Calculated properties

| Crystal | Symmetry | System | Theory | Remark | Result |
|---|---|---|---|---|---|
| amorphous As2Se3 network | - | one H2 molecule, at one cell's bottleneck, centred 2.2 Å from the nearest atom of the undisturbed glass, closest contact H to Se 2.59 Å | r2SCAN+rVV10 | not checked against measurements; a learned potential made the glass; a lower path may be missing | overall permeation barrier along the optimal minimum-energy path (MEP) through the glass, referenced to the isolated gas species 0.53 eV; diffusion barrier (highest point on the lowest-barrier path through the glass, relative to the lowest-energy site) 0.61 eV; zero-point vibrational energy correction to the permeation barrier height 0.09 eV |
| Zr solute at the Σ9(221)[1-10] STGB in fcc Rh | - | one solute atom per 0.87 nm² | r2SCAN | not checked against measurements; the host has moments that may be an artifact | E(solute at its most stable site on either fracture surface) − E(solute on a substitutional site in bulk Rh) -0.48 eV |
| molybdenum disilicide | P6_222, hexagonal | (10-11) cleavage, C40 structure, a cut that shares one atomic plane's atoms between the two sides, with Si outermost on both sides | r2SCAN | treated as a metal, though r2SCAN gives it a small gap; this cut was chosen for its relaxed work, and a flat one may break fewer bonds | broken-bond density 56.8 per nm² |
| Si(110) surface with all other sites capped by H | - | band of the Si-H stretch of SiH bonded to three Si (4 modes per cell) at the reacting site after the step GeCl4(g) → GeCl3* + Cl* (at two bonded surface atoms (bare Si and bare Si)), 1.3 nm² cell | rev-vdW-DF2 | the product may have lower forms | average length of the stretching bonds 1.500 Å |
| first transition state of silicon wet etching by OH⁻, modelled as aqueous cleavage of the Si-Si bond of the cluster SiH(SiH3)2-SiH3 | - | no further explicit waters, etchant at 1 mol/L, associative path; at this point: Si-O forms | B3LYP-D4/C-PCM | - | Si–Si(leaving group) distance 2.337 Å; magnitude of the imaginary wavenumber 85 1/cm; bond-forming Si–O distance 2.987 Å; ∠(incoming group···central atom–leaving group) 70 degrees |
| cubic yttria | - | N-on-O substitution, net spin 1 μB at charge 0 and 0 μB at charge -1 | HISS | such barriers missed their lab check, and real ones can be far lower | classical barrier to electron trapping by the defect in charge state 0, from configuration-coordinate curves 0.97 eV; Marcus barrier for conduction-band electron capture by the 0 charge state 0.94 eV |
| amorphous InGaZnO4 with 6.9 OH per nm² | - | band of the twist of SiH2 bonded to N and O (one mode per cell) at the reacting site before the step O-H* + O-SiH2(NEt2)* → (O)2SiH2* + HNEt2 (earlier: SiH2(NEt2)2 binds at O-H and loses NEt2 as HNEt2), 1.2 nm² cell | r2SCAN+rVV10 | one small patch, and a learned potential made the glass | contrib. of named motion to band 74 % |
| Ge diffusion along the Σ7 (21-30)[0001] symmetric tilt grain boundary in hcp Ru | - | - | RPBE | the same calculation in r2SCAN missed its lab check | diffusion activation energy along [0001], including any defect formation 2.15 eV; diffusion activation energy along [4-510], including any defect formation 3.25 eV |